First-principles data

* otherwise bare anatase TiO2(101) slab carrying 5.2 adsorbed HBr per nm², simulation cell with a 1.16 nm² cross-section parallel to the surface: r2SCAN+rVV10 (remark: from a provisional projection) ⟨ICOHP⟩ of intact O–Ti back bonds, before modification, surface O sites taking up 1 added H -5.92 eV, mean ICOHP of remaining oxygen–titanium back bonds after the modification at surface O attached to 1 added H -3.83 eV